Calculated properties

Compound	Space group	Method	Result
monoclinic AuLa4Se3	P2/c, No. 13	r2SCAN+rVV10	plasma frequency 1.92 eV; root-mean-square Fermi velocity 2.32 ×10⁵ m/s; ρ·λ 33.1 ×10⁻¹⁶ Ω m²; minimum plasma frequency 1.55 eV; maximum Drude plasma frequency 2.28 eV; product of bulk resistivity and mean free path (ρ_0λ) along the optimal axis 24.5 ×10⁻¹⁶ Ω m²
orthorhombic Ni3Y3Zn	Cmcm, No. 63	r²SCAN	plasma frequency 3.16 eV; root-mean-square Fermi velocity 3.52 ×10⁵ m/s; ρ·λ 18.5 ×10⁻¹⁶ Ω m²; minimum plasma frequency 2.15 eV; maximum Drude plasma frequency 4.41 eV; product of bulk resistivity and mean free path (ρ_0λ) along the optimal axis 10.3 ×10⁻¹⁶ Ω m²
cubic BPd6Zn2	Fm-3m, No. 225	r²SCAN	plasma frequency 4.46 eV; root-mean-square Fermi velocity 6.42 ×10⁵ m/s; ρ·λ 17.3 ×10⁻¹⁶ Ω m²
tetragonal Al2NiRh	P4/mmm, No. 123	r²SCAN	plasma frequency 5.34 eV; root-mean-square Fermi velocity 5.97 ×10⁵ m/s; ρ·λ 11.1 ×10⁻¹⁶ Ω m²; minimum plasma frequency 5.02 eV; maximum Drude plasma frequency 5.50 eV; product of bulk resistivity and mean free path (ρ_0λ) along the optimal axis 10.2 ×10⁻¹⁶ Ω m²
tetragonal Ga2IrLi2Nb2Os	P-4m2, No. 115	r²SCAN	plasma frequency 3.72 eV; root-mean-square Fermi velocity 3.61 ×10⁵ m/s; ρ·λ 13.6 ×10⁻¹⁶ Ω m²; minimum plasma frequency 3.66 eV; maximum Drude plasma frequency 3.75 eV; product of bulk resistivity and mean free path (ρ_0λ) along the optimal axis 13.4 ×10⁻¹⁶ Ω m²
orthorhombic Pt3Si2Y2	Pbam, No. 55	r²SCAN	plasma frequency 2.42 eV; root-mean-square Fermi velocity 4.13 ×10⁵ m/s; ρ·λ 36.5 ×10⁻¹⁶ Ω m²; minimum plasma frequency 1.93 eV; maximum Drude plasma frequency 3.01 eV; product of bulk resistivity and mean free path (ρ_0λ) along the optimal axis 24.8 ×10⁻¹⁶ Ω m²
cubic FeMnTi2	Fm-3m, No. 225	r²SCAN	plasma frequency 5.87 eV; root-mean-square Fermi velocity 4.31 ×10⁵ m/s; ρ·λ 6.61 ×10⁻¹⁶ Ω m²; spin polarisation of the current 3 %
cubic BiLa3	Pm-3m, No. 221	r2SCAN+rVV10	plasma frequency 4.76 eV; root-mean-square Fermi velocity 4.94 ×10⁵ m/s; ρ·λ 11.3 ×10⁻¹⁶ Ω m²
SrPdCu2Ga4	R-3m	r²SCAN	plasma frequency 5.39 eV; root-mean-square Fermi velocity 7.91 ×10⁵ m/s; ρ·λ 14.1 ×10⁻¹⁶ Ω m²; minimum plasma frequency 1.85 eV; maximum Drude plasma frequency 6.47 eV; product of bulk resistivity and mean free path (ρ_0λ) along the optimal axis 9.92 ×10⁻¹⁶ Ω m²
Hf2Zr3Zn3	Immm	r²SCAN	plasma frequency 1.99 eV; root-mean-square Fermi velocity 2.18 ×10⁵ m/s; ρ·λ 30.0 ×10⁻¹⁶ Ω m²; minimum plasma frequency 1.79 eV; maximum Drude plasma frequency 2.16 eV; product of bulk resistivity and mean free path (ρ_0λ) along the optimal axis 25.2 ×10⁻¹⁶ Ω m²
CuGaAl4	C2/m	r²SCAN	plasma frequency 9.40 eV; root-mean-square Fermi velocity 12.5 ×10⁵ m/s; ρ·λ 7.39 ×10⁻¹⁶ Ω m²; minimum plasma frequency 8.81 eV; maximum Drude plasma frequency 10.01 eV; product of bulk resistivity and mean free path (ρ_0λ) along the optimal axis 6.62 ×10⁻¹⁶ Ω m²
tetragonal InMg5Pt4	P4/mmm, No. 123	r²SCAN	plasma frequency 6.37 eV; root-mean-square Fermi velocity 11.0 ×10⁵ m/s; ρ·λ 14.1 ×10⁻¹⁶ Ω m²; minimum plasma frequency 6.18 eV; maximum Drude plasma frequency 6.46 eV; product of bulk resistivity and mean free path (ρ_0λ) along the optimal axis 14.1 ×10⁻¹⁶ Ω m²
tetragonal Ir3RhSi4Y2	P-4m2, No. 115	r²SCAN	plasma frequency 4.03 eV; root-mean-square Fermi velocity 5.08 ×10⁵ m/s; ρ·λ 18.7 ×10⁻¹⁶ Ω m²; minimum plasma frequency 3.72 eV; maximum Drude plasma frequency 4.59 eV; product of bulk resistivity and mean free path (ρ_0λ) along the optimal axis 15.1 ×10⁻¹⁶ Ω m²
monoclinic N6NbSc2Zr3	C2/m, No. 12	r²SCAN	plasma frequency 5.17 eV; root-mean-square Fermi velocity 6.74 ×10⁵ m/s; ρ·λ 13.2 ×10⁻¹⁶ Ω m²; minimum plasma frequency 3.96 eV; maximum Drude plasma frequency 6.58 eV; product of bulk resistivity and mean free path (ρ_0λ) along the optimal axis 8.59 ×10⁻¹⁶ Ω m²
monoclinic CSe5V4	C2/m, No. 12	r²SCAN	plasma frequency 0.88 eV; root-mean-square Fermi velocity 1.54 ×10⁵ m/s; ρ·λ 109 ×10⁻¹⁶ Ω m²; minimum plasma frequency 0.59 eV; maximum Drude plasma frequency 1.05 eV; product of bulk resistivity and mean free path (ρ_0λ) along the optimal axis 76.5 ×10⁻¹⁶ Ω m²
HfTiCoCu	F-43m	r²SCAN	plasma frequency 3.92 eV; root-mean-square Fermi velocity 4.40 ×10⁵ m/s; ρ·λ 15.8 ×10⁻¹⁶ Ω m²; spin polarisation of the current 81 %